DFT results

We ran r²SCAN+rVV10 on amorphous B57C22H21 at 1.436 g/cm³ (remark: a learned potential made the glass) and found that its elastic modulus is 104.116 GPa, its ⟨CN⟩ is 4.705, its avg. bond length is 1.720 Å, its energy of formation is 0.206 eV atom⁻¹ and its pressure P is -2.898 GPa.

We ran r²SCAN+rVV10 on amorphous B61H33C6 at 1.911 g/cm³ (remark: a learned potential made the glass) and found that its elastic modulus is 173.068 GPa, its ⟨CN⟩ is 5.818, its avg. bond length is 1.751 Å, its energy of formation is 0.097 eV atom⁻¹ and its pressure P is 9.007 GPa.

We ran r²SCAN+rVV10 on a-Si0.132B0.78C0.088:H (9 at.% H, ρ = 2.463 g/cm³) (remark: a learned potential made the glass) and found that its elastic modulus is 285.657 GPa, its ⟨CN⟩ is 5.478, its avg. bond length is 1.822 Å, its energy of formation is 0.239 eV atom⁻¹ and its pressure P is 4.753 GPa.

We ran r²SCAN+rVV10 on amorphous Si40C35N25 at 2.489 g/cm³ (remark: a learned potential made the glass) and found that its elastic modulus is 203.581 GPa, its ⟨CN⟩ is 3.443, its avg. bond length is 1.803 Å, its energy of formation is -0.133 eV atom⁻¹ and its pressure P is -7.012 GPa.